Formula  Symmetry  Case  Theory  Remark  Result
CsGaH4  Pnma, No. 62  (100) face, 9.9 Å thick layer  hybrid DFT (HSE06)  doubtful: two programs disagree under PBEsol  distance between the top and bottom atomic planes of the slab 10.16 Å; shortest interatomic contact 1.588 Å
K2MnH6  Fm-3m, No. 225  (110) face, 5.7 Å thick layer  hybrid DFT (HSE06)  -  distance between the top and bottom atomic planes of the slab 4.779 Å; shortest interatomic contact 1.633 Å
Cs3IrH6  Fm-3m, No. 225  (110) face, 12.7 Å thick layer  hybrid DFT (HSE06)  -  distance between the top and bottom atomic planes of the slab 11.63 Å; shortest interatomic contact 1.655 Å
Cs2KIrH6  Fm-3m, No. 225  (110) face, 12.4 Å thick layer  hybrid DFT (HSE06)  -  distance between the top and bottom atomic planes of the slab 11.47 Å; shortest interatomic contact 1.651 Å
K3ReH6  Fm-3m, No. 225  (110) face, 9.0 Å thick layer  DFT-PBEsol  -  distance between the top and bottom atomic planes of the slab 6.652 Å; shortest interatomic contact 1.674 Å
RbGaPH  P3m1, No. 156  (11-20) face, 5.9 Å thick layer  hybrid DFT (HSE06)  -  distance between the top and bottom atomic planes of the slab 5.755 Å; shortest interatomic contact 1.606 Å
KAuCl2  C2/m, No. 12  (100) face, 8.1 Å thick layer  DFT-PBEsol  doubtful  distance between the top and bottom atomic planes of the slab 5.963 Å
Na5HCl4  I4/mmm  (100) surface, 5.9 Å film  hybrid DFT (HSE06)  -  distance between the top and bottom atomic planes of the slab 4.005 Å; shortest interatomic contact 2.480 Å
LaScAl2O6  Imm2, No. 44  (100) face, 10.6 Å thick layer  DFT-PBEsol  doubtful: the cells may differ in a second way, such as a distortion that only some of them made, so their differences needn't come from the stated change  distance between the top and bottom atomic planes of the slab 9.606 Å
CeRuSiH  P4/nmm  (100) surface, 8.3 Å film  DFT-PBEsol  -  distance between the top and bottom atomic planes of the slab 6.187 Å; shortest interatomic contact 2.307 Å
Rb2H2Te  C2/c, No. 15  (010) face, 8.9 Å thick layer  hybrid DFT (HSE06)  -  distance between the top and bottom atomic planes of the slab 7.191 Å; shortest interatomic contact 0.750 Å
Cs5HBr4  I4/mmm, No. 139  (001) face, 17.6 Å thick layer  hybrid DFT (HSE06)  -  distance between the top and bottom atomic planes of the slab 14.28 Å; shortest interatomic contact 3.369 Å
Cs4TeHI  I4mm, No. 107  (100) face, 11.3 Å thick layer  DFT-PBEsol  -  distance between the top and bottom atomic planes of the slab 9.513 Å; shortest interatomic contact 2.880 Å
La3Pd2Ag  R-3c, No. 167  (11-20) face, 7.7 Å thick layer  DFT (r2SCAN)  doubtful: the cells may differ in a second way, such as a distortion that only some of them made, so their differences needn't come from the stated change  distance between the top and bottom atomic planes of the slab 5.709 Å
UFe2Si2  I4/mmm, No. 139  (100) face, 3.9 Å thick layer  DFT-PBEsol  -  distance between the top and bottom atomic planes of the slab 3.116 Å
Cs2PdH2  Pnnm, No. 58  (001) face, 16.3 Å thick layer  hybrid DFT (HSE06)  -  distance between the top and bottom atomic planes of the slab 13.84 Å; shortest interatomic contact 1.683 Å